Within RPBE//rev-vdW-DF2, the formation of 2 O* from surface-bound O₂ on the (211) facet of Ir with 1.6 Cp rings per nm² already adsorbed (supercell area of 1.82 nm²) is found to have a transition-state energy relative to the adsorbed reactant of 0.01 eV and a transition-state energy relative to the separately adsorbed products of 2.51 eV.
Pt(PF₃)* → Pt* + PF₃* on the Pt(111) surface was studied in r2SCAN+rVV10//rev-vdW-DF2 (remark: the same calculation in rev-vdW-DF2 missed its lab check), where its transition-state energy relative to the adsorbed reactant equals 0.45 eV.
the SiH₃N(CH₃)₂* → SiH₂N(CH₃)₂* + H* step on Si-terminated CoSi₂(111) at an acetylacetonate (acac) precoverage of 3.4 nm⁻² (1.49 nm² cell, acac: acetylacetonate) was studied in r2SCAN+rVV10//rev-vdW-DF2 (remark: the same calculation in rev-vdW-DF2 missed its lab check on clean surfaces' barriers; the surface itself rearranges; the layer rearranges into a lower form than its reference; an adsorbed state may be short-lived; it may split as it lands; the layer has a lower arrangement that the search missed; counts from the reactant's rearranged layer; the top may be too high, as its layer is in a higher form than the reactant's), where its transition-state energy relative to the adsorbed reactant equals 1.52 eV.
the reaction MoCp(CO)2(NO)* → MoCp(CO)(NO)* + CO* on Mo(321) precovered with 6.6 CO per nm² (supercell area of 1.67 nm²) was studied in optB88-vdW//rev-vdW-DF2 (remark: the same calculation in rev-vdW-DF2 missed its lab check on clean surfaces' barriers; the saddle has no imaginary mode on a rigid slab), where its transition-state energy relative to the adsorbed reactant equals 0.36 eV, its transition-state energy referenced to the vapor-phase reactant equals -4.38 eV and its ΔE_a,app (covered − clean), with gas-phase reference states equals 1.20 eV.